{"formula": "β-Si3N4(0001) with NH2 and NH coverages of 6.0 and 6.0 nm⁻²", "case": "etch step (*N)2(*NH)SiF + PF5(g) → (*N)2SiF2···*NH(PF4) (PF5 adding across the Si-N back bond (to *NH)), 1.50 nm² cell", "xc": "r2SCAN+rVV10", "highest occupied level of the slab (before the step, relative to vacuum) [eV]": -4.42, "lowest unoccupied level of the slab (before the step, relative to vacuum) [eV]": -0.56}
{"formula": "α-AlF3(01-12) at its fivefold site", "case": "ligand transfer F* + GeCl4 → Cl* + GeFCl3, which hands Cl to a top Al atom (originally bonded to 5 F), 1.92 nm² cell", "xc": "r2SCAN+rVV10", "Bader charge of the reacting F atom at the transition state [e]": -0.83, "Bader charge of the reacting Ge atom at the transition state [e]": 2.06, "Bader charge of the reacting Cl atom at the transition state [e]": -0.67}
{"formula": "adsorbate-free Ru (0001) facet", "case": "surface Ru atom (bonded to 9 Ru, and to 2 C of the adsorbate; level with the adsorbate-free surface's top heavy atom; one of 2 alike) beside the adsorbed product of the step aniline → NHPh* + H* (aniline dissociates at a bond to H), coverage 0.99 per nm²", "xc": "PBEsol ΔSCF on r2SCAN+rVV10 geometries", "remark": "its lab check passed, but had no case like this; the product may have lower forms", "core-level Ru 3d5/2 binding energy (from the Fermi level, calibrated to one measured line) [eV]": 279.75, "core-level Ru 3d5/2 binding-energy shift (relative to the substrate's own line) [eV]": -0.24}
{"formula": "polar orthorhombic (Pca21) ZrO2 with Pb on 3.12% of the cation sites and compensating vacancies on 1.56% of the O sites", "case": "stress-free, one quasi-random Zr31PbO63 cell, uniform polarization reversal through the tetragonal structure", "xc": "r2SCAN+rVV10", "remark": "this method missed its lab check; real films switch at far lower fields", "intrinsic coercive field from the path's steepest slope (forward) [MV/cm]": 9.4, "intrinsic coercive field from the path's steepest slope (backward) [MV/cm]": 3.1}